Computed values

the transition state of the gas-phase ligand exchange Ir(Me-amd)(CO)2 + AlH3 → IrH(CO)2 + AlH2(Me-amd) (singlet path, step 1 of 2; Me-amd: N,N'-dimethylacetamidinate) was studied in ωB97X-D3(BJ), where its aluminum–nitrogen distance for the bond that the reaction forms equals 1.98 Å and its Mayer bond order of the new Al–N bond made by the reaction equals 0.56. SiH(CH₃)₃(ads) → SiH(CH₃)₂(ads) + CH₃(ads) on Pt(111) was studied in harmonic transition-state theory on rev-vdW-DF2 (remark: this method missed its lab check on barriers; it probably has a faster way to split), where its log10 k_fwd (s⁻¹) at 200 °C equals 2.0, its log10 k_fwd (s⁻¹) at 300 °C equals 3.7, its log10 k_fwd (s⁻¹) at 400 °C equals 4.9, its log10 of the backward rate constant in site⁻¹ s⁻¹ at 300 °C and unit coverages equals -4.6 and its log10 of the reaction probability per incident gas molecule at 300 °C equals -7.1. Within r2SCAN+rVV10, O vacancy in the vicinity of the a-Al₂O₃/a-ZrO₂ interface (5.4 Å into the amorphous ZrO2 from interface 1, total charge 0, reaction: the O vacancy + H2 → 2 H on its cations) (remark: one path at one site in one model; the H2 is bound to the site; a doubtful saddle; no saddle lies above both ends; more than one step, with one saddle converged; not checked against measurements) is found to have an ETS − EFS of 1.60 eV. A Pb substitutional on Ga (Pb_Ga) in monoclinic Ga₂O₃ (on Ga bonded to 6 O at 2.00 Å on average, magnetization 0 μB per cell at charge +1 and 1 μB per cell at charge 0) was studied in HSE06 + one-dimensional multiphonon theory (remark: one charge is never the lowest (negative U); from an extrapolated curve; near or past the s-wave limit, so it only shows fast capture; such values missed their lab check badly, and real capture can be far faster), where its σn (direct multiphonon, 300 K, q = +1) equals 1.3e-12 cm², its σn (direct multiphonon, 150 K, q = +1) equals 2.5e-12 cm², its σn (direct multiphonon, 450 K, q = +1) equals 8.5e-13 cm², its direct multiphonon electron capture coefficient at 300 K for the defect in charge state +1 equals 2.9e-05 cm³/s and its Ea of the electron capture cross section around 300 K, defect initially in charge state +1 equals -0.02 eV. Mo at the Σ11 [11̄0] symmetric tilt grain boundary with (113) boundary plane in fcc Rh (substitutional solute on the Rh site, 1.19 atoms nm⁻²) was studied in r2SCAN (remark: the solute's site lies off the boundary plane), where its closest Mo-Rh approach equals 2.49 Å, its Bader charge of the Mo solute equals 1.08 e and its increase in normal expansion over the pure, solute-free grain boundary equals 0.01 Å. Within r2SCAN+rVV10, a Cl substitutional on Sb (Cl_Sb) in ordered AlSb₀.₅As₀.₅ (space group P4̄m2, no. 115) (alloy with an ordered atomic arrangement) is found to have a chlorine Bader net charge at a total defect charge of +2 of -0.92 e and a chlorine Bader net charge at a total defect charge of 0 of -0.96 e. The band of the bend of OH bonded to two Al (the 3rd highest in wavenumber of 3 such; 2 modes per cell) at the reacting site before the step Ru(dmbd)(CO)3 → Ru(dmbd)(CO)2* + CO (dmbd = 2,3-dimethylbutadiene) on hydroxyl-covered (0001) face of alpha-Al₂O₃ with 15.3 bridged OH groups/nm² (cell covering 1.4 square nanometres) was studied in r2SCAN+rVV10 (remark: such values missed their lab check in r2SCAN+rVV10; less sure, as it couples to atoms that were held), where its intensity-weighted mean harmonic frequency equals 763 cm⁻¹ and its ν̃_harm with H replaced by ²H equals 610 cm⁻¹. Within HSE06 ΔSCF, an O atom (bonded to 1 H at 0.97 Å and 3 Al at 1.91 to 1.99 Å; bonded to the added H; 4.6 Å into the amorphous Al2O3 from the interface) at an O vacancy with added H and F (charge +2; 1.5 Å into the amorphous Al2O3 from the interface) in a stack of a-Al₂O₃/a-In₃GaZn₂O₈ stack (remark: atoms' shifts narrowly missed their lab check; one small model of the interface; includes a wider rearrangement of the stack) is found to have a core-level shift (CLS) of O 1s from its mean binding energy inside the pristine (defect-free) amorphous Al₂O₃ of 2.43 eV. Within r2SCAN+rVV10//rev-vdW-DF2, the elementary step CH₃N(CH₃)CH₂C(CH₃)O* → CH₃N(CH₃)CHC(CH₃)O* + H* on the Al/Cu-terminated η2-CuAl(001) surface, with cell axes ordered b < c < a (remark: not checked against measurements) is found to have a reaction energy at infinite separation of the adsorbed species of 0.24 eV. Within r2SCAN-D4//ωB97X-D3(BJ), the exit-channel complex of the gas-phase Sn(CH₃)Cl₃ + Al(CH₃)₃ → Sn(CH₃)₂Cl₂ + Al(CH₃)₂Cl ligand exchange (in the singlet electronic state) (remark: not checked against measurements) is found to have a H_rel (298 K, separated reactants as zero) of -153.4 kJ mol⁻¹. Within HSE06 on r2SCAN geometries, an O atom (bonded to 3 In and 1 Zn; 2.60 Å from the defect) at interstitial H (charge +1; as a hydroxyl; nearest metals In at 2.7 Å, In at 2.7 Å, In at 2.9 Å, Zn at 3.1 Å and In at 3.1 Å) in amorphous In-Ga-Zn oxide (In:Ga:Zn = 10:1:1) (remark: such values missed their lab check; a learned potential made the glass; the sign means little, as η is near 1) is found to have a C_Q(¹⁷O) of -2.15 MHz. Within r2SCAN, an O atom (bonded to 4 In at 2.12 to 2.29 Å) in amorphous 4:1:1 indium-gallium-zinc oxide (quenched, defect-free, sample ID 5) (remark: such values missed their lab check; a learned potential made the glass) is found to have a C_Q(¹⁷O) of -1.33 MHz and an electric field gradient asymmetry parameter of 0.62. the reaction Ir(MeCp)(chd)* → Ir(cyclo[CH2CHCHCHCHCH])(MeCp)* + H* on Ir(111) (chd: 1,3-cyclohexadiene) was studied in harmonic transition-state theory on RPBE//rev-vdW-DF2 (remark: an adsorbate's ring lies on the surface, and has nearly left its metal), where its log10 of the backward rate constant in site⁻¹ s⁻¹ at 300 °C and unit coverages equals 3.3. a vacuum-separated ZrO₂ (100) slab containing 6 cation planes and constructed from the non-centrosymmetric orthorhombic structure (space group Pca2_1) (polar axis c, bare 1×2 supercell (51 Å²), 1 Nb_Zr and 1 N_O in the outermost cation layer) was studied in r2SCAN+rVV10 (remark: this method missed its lab check; the doped film is only metastable with the dopants in the middle), where its segregation energy relative to the film centre, negative if favourable equals -0.699 eV per Nb. An O atom (bonded to 2 In and 1 Ga; 3.50 Å from the defect) at an O vacancy (charge 0; the missing O was bonded to 1 In and 2 Ga; nearest metals Ga at 1.2 Å, In at 2.2 Å, Ga at 2.6 Å, Ga at 2.8 Å and Ga at 3.5 Å) in amorphous In-Ga oxide (In:Ga = 1:2) was studied in HSE06 on r2SCAN geometries (remark: such values missed their lab check; a learned potential made the glass), where its C_Q(¹⁷O) equals 4.26 MHz. Within HSE06, a complex of an Al substitutional on Si and an Al substitutional on Si (Al_Si–Al_Si) in hafnon (HfSiO₄) (charge -1, spin 1/2, about Cs symmetry, nucleus: Al with 4 O at 1.72 to 1.73 Å, part of the defect, 3.29 Å from the atom with the most spin) (remark: this charge is never the stable one; the isotropic part lacks core polarization) is found to have an aluminum-27 A-tensor principal value closest to zero of -2.35 MHz, an aluminum-27 A-tensor principal value ranked second by magnitude of -3.37 MHz and a principal ²⁷Al hyperfine coupling of largest magnitude of -3.81 MHz. the reaction Cl2* → 2 Cl* on Si-terminated C49-TiSi2(021) (axes a < c < b) was studied in harmonic transition-state theory on rev-vdW-DF2 (remark: this method missed its lab check on barriers; no saddle, as the path falls straight to the products; a reactant or product has no intact minimum), where its log10 of the backward rate constant in site⁻¹ s⁻¹ at 300 °C and unit coverages equals -25.1. Within HSE06 on r2SCAN geometries, an O atom (neighbours Zn at 2.07 Å (which has 5 O), In at 2.09 Å (4 O), In at 2.12 Å (5 O), Zn at 2.13 Å (4 O); 2.48 Å from the defect) at an O vacancy holding one H (charge 0; as H on metal; the missing O was bonded to 2 In and 1 Zn; nearest metals In at 2.0 Å, In at 2.0 Å, Zn at 2.2 Å, Ga at 2.9 Å and Ga at 3.0 Å) in amorphous InGaZnO₄ (a-InGaZnO₄) (remark: a learned potential made the glass; it may ionize in a larger cell; this form is never the stable one in HSE06) is found to have an integrated s spin density within the atom's PAW sphere of 0.004 electrons and a p-projected spin density integrated over the atomic PAW sphere of 0.053 electrons. Within HSE06 on r2SCAN geometries, an O atom (bonded to 2 Ga and 1 Zn; 2.80 Å from the defect) at an O vacancy holding one H (charge -1; as H on metal; the missing O was bonded to 3 Ga; nearest metals Ga at 1.5 Å, Ga at 2.0 Å, Zn at 2.7 Å, Ga at 2.8 Å and Zn at 3.4 Å) in amorphous gallium zinc oxide with an atomic Ga:Zn ratio of 2:1 (remark: such values missed their lab check; a learned potential made the glass; metals trap two of the electrons) is found to have a C_Q(¹⁷O) of 5.52 MHz. An ordered monolayer of the carboxylic acid C13H10O2 (R-COOH → RCOO* + H*, R = biphenyl-4-yl, H* on a surface anion) on bare (001)-oriented monoclinic HfO₂ surface (Γ = 3.79 molecules nm⁻², 2/cell) was studied in optB88-vdW on rev-vdW-DF2 geometries (remark: not checked against measurements; the surface may rebuild to a lower form; includes a rearrangement of the surface), where its SAM formation energy per molecule vs the unfunctionalized surface and gas-phase precursor (negative if exothermic) equals -3.38 eV. Within r2SCAN ΔSCF on r2SCAN+rVV10 geometries, an O atom (bonded to C and Ti; one of 4 alike) of intact adsorbed Ti(OEt)4 on (101) face of alpha-cristobalite SiO₂ carrying 4.9 hydroxyls per square nanometre as single silanols (adsorption density 0.61 nm⁻²) (remark: not checked against measurements) is found to have a core-level O 1s binding-energy shift (relative to O bonded to C and Ti in gaseous Ti(OEt)4) of 0.06 eV and an initial-state part of the O 1s shift (relative to O bonded to C and Ti in gaseous Ti(OEt)4) of 0.65 eV. Nb (space group Im3̄m, no. 229) (tensile loading in the [111] direction, uniaxial stress state) was studied in r2SCAN (remark: past the first instability in r2SCAN), where its true tensile stress at 30% strain equals 26.3 GPa, its true tensile stress at 32.5% strain equals 27.5 GPa, its true tensile stress at 35% strain equals 28.2 GPa, its true tensile stress at 36.4% strain equals 28.3 GPa, its true tensile stress at 37.5% strain equals 28.3 GPa and its true tensile stress at 40% strain equals 27.2 GPa. VN (space group Fm-3m) (in shear on (001) along [110], other stresses relaxed) was studied in r2SCAN (remark: in r2SCAN the structure is unstable, or nearly so, even before it's strained; run without spin, though a magnetic state lies lower at the highest stress), where its τ_true at shear strain γ = 21% equals 21.5 GPa, its τ_true at shear strain γ = 24.5% equals 24.6 GPa, its τ_true at shear strain γ = 28% equals 27.9 GPa, its τ_true at shear strain γ = 31.5% equals 30.9 GPa, its τ_true at shear strain γ = 35% equals 33.3 GPa and its τ_true at shear strain γ = 38.5% equals 34.1 GPa. a wurtzite-phase Al₀.₈₆B₀.₁₄N (0001) layer between two grounded Ti-terminated TiN (111) contacts (8-cation-layer film, minority cations ordered in zigzag chains, rocksalt TiN electrodes strained to the film lattice, monodomain) was studied in r2SCAN+rVV10 (remark: not checked against measurements; an interface reacted), where its mid-film out-of-plane polarization as a fraction of the bulk value equals 102 %.